Simulation summary

formula; functional; remark; separation in the product of the tantalum and chlorine atoms whose bond was cleaved [Å]; Mayer bond order (MBO) of the cleaved Ta–Cl bond in the product; Ta-Ge distance in the product (new bond) [Å]; Mayer bond index for the Ta-Ge bond formed in the product; Ge-Cl distance in the product (new bond) [Å]; Mayer bond index for the Ge-Cl bond formed in the product
gas-phase insertion pathway from TaCl5 + GeH2 to Ta(GeH2Cl)Cl4; ωB97X-D3(BJ); the bond is only partly broken in the product; 2.65; 0.45; 2.61; 0.84; 2.26; 0.74